DFT results

Formula  Symmetry  Case  Functional  Remark  Result  lab value
Ac$_{3}$In  P6$_{3}$/mmc, No. 194  neutral Ac-site vacancy, 24-atom simulation cell, Ac-rich chemical potentials  DFT (PBEsol)  -  formation energy 0.86 eV  -
tetragonal WSi2  I4/mmm  (110) surface, 6.8 Å film  DFT (PBEsol)  doubtful: it includes the strain energy of another functional's geometry  specific surface energy 2.53 J m⁻²  -
epsilon-elemental iron  -  W at a substitutional site, with 4.17% tungsten  DFT (PBE)  doubtful  density of states within about 0.4 eV of the Fermi energy 1.375 states/eV per atom  -
TaRu(11-20) slab  R-3m, No. 166  film 5.8 angstroms in thickness  DFT (PBEsol)  -  mean nearest-neighbor separation 2.601 Å; film thickness t from the outermost nuclear positions 4.225 Å; shortest interatomic contact 2.550 Å  -
Ni$_{6}$Ge$_{2}$P(10-10) slab  P-62m, No. 189  film 21.2 angstroms in thickness  DFT (PBEsol)  -  density of states within about 0.2 eV of the Fermi energy 0.327 states/eV per atom  -
Nb6AlGa  Pm-3  -  WC  -  density of states within about 0.4 eV of the Fermi energy 1.270 states/eV per atom  -
yttrium tetraboride (YB$_{4}$)  P4/mbm, No. 127  (100) facet, film 3.5 angstroms in thickness  DFT (PBE)  -  mean nearest-neighbor separation 1.820 Å; film thickness t from the outermost nuclear positions 2.418 Å; shortest interatomic contact 1.534 Å  -
theta-aluminium oxide  -  -  PBE+D3(BJ)  doubtful: it includes the strain energy of another functional's geometry  formation energy per atom -3.03 eV per atom  Al2O3 (corundum, R-3c): formation enthalpy = -1675.7 kJ/mol (single crystal, 298.15 K, combustion calorimetry)